SnS-type monolayer of Pb₂SSe (Pb and S above, Pb and Se below), with the ferroelectric distortion removed, ferroelectric-phase lattice kept
functional: DFT-LDA
remark: not checked against measurements; it has no polar well
energy relative to the polar form: 0.00 meV per 4-atom cell

single layer of SnS-type GeSe, in a form that is relaxed from a start with the two planes slid opposite ways, and the metals close together between the chalcogens, on the polar form's lattice
functional: DFT-LDA
remark: not checked against measurements; the gap closes, so it's sensitive to the k-mesh
energy relative to the polar form: 142.74 meV per 4-atom cell

an SnS-type monolayer of PbSnSeTe (Sn and Se above, Pb and Te below), in a form with the polar displacement turned along the zigzag axis, on the polar form's lattice
functional: r2SCAN meta-GGA
remark: not checked against measurements
energy relative to the polar form: 93.92 meV per 4-atom cell

an SnS-type monolayer of Ge2SSe (Ge and S above, Ge and Se below), in a form with no polar shift, on the polar form's lattice
functional: HSE06 on r2SCAN+rVV10 geometries
remark: not checked against measurements
energy relative to the polar form: 717.10 meV per 4-atom cell

Janus monolayer of SnS-type SnGeS₂ with the GeS half above and the SnS half below, displacement oriented along the diagonal, cell and atoms relaxed
functional: DFT-LDA
remark: not checked against measurements
energy relative to the polar form: 16.14 meV per 4-atom cell

SnS-type monolayer of Si₂STe (Si and S above, Si and Te below), lowest-energy 3×1 search result, polar form's cell, space group P1
functional: r2SCAN+rVV10
remark: not checked against measurements; the gap closes away from the polar form, so it's sensitive to the k-mesh; only roughly relaxed, and may have returned to the polar or another known form
energy relative to the polar form: -541.00 meV per 4-atom cell

Janus monolayer of SnS-type PbGeS₂ with the GeS half above and the PbS half below, zigzag-polarized form, at the polar phase's lattice
functional: DFT (PBEsol)
remark: not checked against measurements
energy relative to the polar form: 80.88 meV per 4-atom cell

SnS-type PbGeSSe monolayer with Ge and S on top and Pb and Se on the bottom, lowest-energy 2×2 search result, polar form's cell, space group P2
functional: r2SCAN+rVV10
remark: not checked against measurements; only roughly relaxed, and may have returned to the polar or another known form
energy relative to the polar form: -15.00 meV per 4-atom cell
magnitude of the electrostatic potential step across it: 1.20 V
thickness between its outer atomic planes: 2.65 Å